Computed values

DFT-r2SCAN gives orthorhombic Mg3Ga4 (space group Immm) a N_4s(EF) of Ga in states/(eV·Ga atom) of 0.099 and a N_4p(EF) of Ga in states/(eV·Ga atom) of 0.36.